Computed values

Within AM05, antifluorite Li2S in Fm-3m (-1% biaxial strain in the (001) plane) is found to have a static dielectric constant ε_0 of 7. CaLa2S4 (calcium lanthanum sulfide) in I-42d, No. 122 was studied in PBEsol, where its static dielectric constant ε_0 equals 20. Within PBEsol, NaYS2 (sodium yttrium sulfide) in R-3m, No. 166 is found to have a static dielectric constant ε_0 of 13. Li4NCl in R-3m, No. 166 (-1% equibiaxial strain in (0001)) was studied in PBEsol, where its static dielectric constant ε_0 equals 9. Within LDA, rock-salt cesium fluoride in Fm-3m, No. 225 is found to have a static dielectric constant ε_0 of 9. As measured, CsF (Fm-3m) has a static permittivity of 8.08 (NaCl structure, 300 K, 500 Hz to 20 MHz). Within PBEsol, wurtzite boron nitride (-2% equibiaxial strain in (11-20)) is found to have a static dielectric constant ε_0 of 7. In the lab, unstrained BN (hexagonal, P63/mmc) shows a static permittivity of 4 (ceramic, at 1 MHz, hot-pressed). ordered Na0.75Li0.25Cl in P-43m, No. 215 was studied in PBE, where its static dielectric constant ε_0 equals 4. CaCl2-type calcium bromide was studied in PBEsol, where its static dielectric constant ε_0 equals 8.